Computed values

[DFT-HSE06] ordered Sr0.25Ca0.75Lu2O4 (Pmn2_1, orthorhombic): theoretical band gap = 5.35 eV
[r²SCAN+rVV10] CuAlTe2 (P-4m2): theoretical band gap = 1.15 eV [observed: CuAlTe2 (I-42d): band gap = 2.06 eV (approximate)]
[DFT-r2SCAN] Bi2Sn2O7 (Cc, monoclinic): theoretical band gap = 3.10 eV [observed: Bi2Sn2O7 (phase not stated): optical gap = 2.79 eV (powder, direct-transition Tauc plot, UV-vis diffuse reflectance)]
[DFT-HSE06] titanite-type CaAlSiO4F: theoretical band gap = 7.28 eV
[DFT-PBEsol] CsSc2ZrTe2 (P4/mmm): theoretical band gap = 0.00 eV
[DD-r²SCANH with spin-orbit coupling] MgHgGeSiAsP3 (P1): theoretical band gap = 1.99 eV
[DFT-HSE06] Sc3TiRh4BiTe3 (P-43m, cubic): theoretical band gap = 1.13 eV
[DFT-r2SCAN] LaTaNi2Si2 (P-3m1, trigonal): theoretical band gap = 0.00 eV